Calculated properties

DyNiRu (#74) ((100) in-plane biaxial strain of -2.4%) was studied in PBEsol, where its mean atomic volume equals 15 Å^3/atom. HgMgTe3Zn (#44) was studied in GLLB-SC, where its average electron effective mass equals 0.10 mₑ. Ti3In (Cmcm) was studied in LDA, where its computed band gap equals 0.0 eV. 4H-S2Sn (uniaxial [11-20] strain of -1%) was studied in HSE06+D3, where its mean atomic volume equals 23 Å^3/atom.